* Ruddlesden-Popper Sr3Ti2O7 with 1 K for Sr and 1 Ta for Ti in 2 formula units, lowest arrangement found, stress-free, space group Amm2: DD-PBE0 on r2SCAN+rVV10 geometries (remark: not checked against measurements) theoretical band gap 3.74 eV
* gaseous AlBr2I, name: dibromoiodoaluminium: binary-encounter-Bethe (BEB) theory on Hartree-Fock orbitals with an ωB97M-V threshold (remark: not checked against measurements) maximum of the total ionization cross section σ_ion(E) for electron collisions 15.2 Å², electron energy E_max at peak ionization cross section 58 eV
* calcium- and silicon-codoped wurtzite GaN, with 12.5% and 12.5% of cation sites occupied, respectively, stress-free, one quasi-random Ga36Ca6Si6N48 cell: DFT-LDA (remark: not checked against measurements) vL along c at constant D 7.80 km/s
* heavily Sb-doped In2O3 (Ia-3) with 3.12% substitution on the In sublattice (9.5×10²⁰ cm⁻³), periodic array of neutral dopants, site beside 6 O, at the undoped r2SCAN lattice, site symmetry -3, no spin-orbit coupling: HSE06 on r2SCAN geometries (remark: not checked against measurements; another form is close in energy, and other methods may prefer it; its carriers just fill a band of the ordered array, and might be free in a random alloy) doping shift ΔEv of the lowest-energy component of the split VB edge -0.365 eV, VBM spectral weight (lowest split component) 10 %, energy of the second-lowest VBM-derived level in the doped crystal relative to the undoped VBM -0.036 eV, SW of the 2nd-lowest VBM sublevel 85 %
* amorphous In-Ga oxide (In:Ga = 3:1), O atom (bonded to 2 In and 1 Ga at 1.86 to 2.14 Å), defect-free, quenched sample 2: r2SCAN with semicore states (remark: such values missed their lab check; a learned potential made the glass) ¹⁷O NMR quadrupolar coupling parameter C_Q 4.56 MHz
* bare Rh(111), surface Rh atom (bonded to 9 Rh, and to Mo of the adsorbate; 0.1 Å above the adsorbate-free surface's top heavy atom) beside the adsorbed product of the step MoO2Cl2 → MoO2Cl* + Cl*, coverage 1.01 per nm²: RPBE ΔSCF on r2SCAN+rVV10 geometries (remark: its lab check passed, but had no case like this; the product may have lower forms) BE(Rh 3d5/2) relative to the Fermi edge with single-line experimental calibration 307.12 eV, Rh 3d5/2 chemical shift referenced to the substrate's own Rh 3d5/2 line -0.10 eV
* alpha-Al2O3 in R-3c, vacancy of O, charge -1, spin 1/2, about C1 symmetry, nucleus: Al with 5 O at 1.89 to 2.04 Å, with the most spin: HSE06 hybrid DFT (remark: this charge is never the stable one; the isotropic part lacks core polarization) smallest-magnitude principal value of the ²⁷Al hyperfine tensor 707 MHz, intermediate-magnitude principal component of A(²⁷Al) 708 MHz, principal ²⁷Al hyperfine coupling of largest magnitude 773 MHz
* an isolated pair of neutral C and Ag atoms, lowest electronic state found, spin-unrestricted: scalar-relativistic Hartree-Fock (remark: unlike r2SCAN's) net number of unpaired electrons at 0.6 Å 3, net number of unpaired electrons at 0.7 Å 3, net number of unpaired electrons at 0.8 Å 3, net number of unpaired electrons at 0.9 Å 3
* Mg2Tl in P-62m, r2SCAN structure: HSE06 + Boltzmann transport with a constant relaxation time (remark: the same calculation in r2SCAN missed its lab check on Hall coefficients for a constant mean free path; a component's sign depends on the scattering that is assumed) ordinary RH (B ∥ a, B → 0, 295 K) 1.03 ×10⁻¹⁰ m³/C, low-field ordinary Hall coefficient RH at 295 K for B ∥ c 1.28 ×10⁻¹⁰ m³/C, orientationally averaged weak-field ordinary Hall coefficient at 295 K 1.11 ×10⁻¹⁰ m³/C
* splitting of adsorbed SiHI into adsorbed SiH and one iodine adatom on the silicon-terminated (210) face of TiSi (axis lengths b < c < a): rev-vdW-DF2 (remark: not checked against measurements) energy change of the surface reaction, each species adsorbed on its own 0.13 eV
* amorphous GeO2, reaction Ge-O + HF → Ge-F + H-O of one molecule with one Ge-O bond, at one 1.75 Å bond picked as typical, with the attacked Ge bonded to 4 O, and the leaving O to 2 Ge at an angle of 132° to the bond: r2SCAN on r2SCAN+rVV10 geometries (remark: not checked against measurements; a learned potential made the glass) pre-reactive complex energy relative to the separated reactants (free molecule and empty glass) -0.27 eV
* RuO4 adsorbed on Ru(0001), with a quarter layer of O in hcp hollows (2×2), coverage 0.99 per nm², reacted: split into RuO2 (on Ru) and 2 × O (on Ru), 2 Ru-O bonds opened: vdW-DF2 (remark: not checked against measurements; other products may be lower) reactive chemisorption energy, gas-phase reference (negative = exothermic) -3.32 eV
* heavily doped β-Ga2O3 (C2/m) in which Ge occupies 1.67% of the Ga positions (N_Ge = 6.3×10²⁰ cm⁻³), periodic array of neutral dopants, site beside 4 O, at the undoped r2SCAN lattice, site symmetry m, no spin-orbit coupling: r2SCAN meta-GGA (remark: the same calculation in HSE06 missed its lab check; another form is close in energy, and other methods may prefer it) optical mass for E ∥ a in the rigid-band model of the undoped crystal at matched electron density 0.398 m_0, optical mass for E ∥ b in the rigid-band model of the undoped crystal at matched electron density 0.391 m_0, optical mass m*_opt normal to the ab plane (undoped host, rigid bands, same electron concentration) 0.382 m_0
* diamond cubic Si in Fd-3m, substitutional Sb dopant paired with a C interstitial defect, charge +2, spin 1/2, about Cs symmetry, nucleus: Si with 4 Si at 2.34 to 2.36 Å, 3.25 Å from the atom with the most spin, mean of 2 alike: HSE06 hybrid DFT (remark: the isotropic part lacks core polarization) A_iso(²⁹Si) -25.6 MHz, anisotropic HF interaction constant b for ²⁹Si (defined by A∥ = a + 2b) -5.54 MHz
* gas-phase reaction MoO2F → MoOF + O: r2SCAN+rVV10//PBE0-D3(BJ) (remark: not checked against measurements) ΔH_rxn at 298 K 636.8 kJ/mol
* reaction Mo((CH3)3CN)2(N(CH3)2)2(g) + 2/3 (CH3)2NNH2(g) → Mo(s) + 8/3 CH3C(CH3)NH(g) + 5/3 HN(CH3)2(g) + CH3NCH2(g): rev-vdW-DF2 (remark: this method missed its lab check, putting depositions too far uphill) electronic contribution to the reaction energy 1.82 eV, free energy of reaction, ΔGr, at 200 °C and a partial pressure of 1 bar for each gas -1.36 eV, free energy of reaction, ΔGr, at 300 °C and a partial pressure of 1 bar for each gas -1.97 eV, free energy of reaction, ΔGr, at 400 °C and a partial pressure of 1 bar for each gas -2.58 eV